DFT results

Within DFT-PBE, VLiNaO2 [#8] (+1.5% uniaxial strain along [010]) is found to have an a-axis lattice constant of 5.162 Å, a lattice parameter b of 3.001 Å, a c lattice constant of 8.157 Å, a crystallographic density Dx of 2.966 g/cc, a mean distance to the closest neighbouring atom of 2.076 Å and a minimum distance from Li to its nearest neighbors of 1.974 Å.
Within DFT-r2SCAN, HgTe [P3221] is found to have an a-axis lattice constant of 4.675 Å, a c lattice constant of 10.39 Å, a crystallographic density Dx of 8.316 g/cc, a mean distance to the closest neighbouring atom of 2.716 Å, a minimum distance from Hg to its nearest neighbors of 2.716 Å and a largest Hg–ligand distance in the first coordination shell of 2.716 Å. Experimentally, HgTe (F-43m) has a density of 8.17 g/cm³.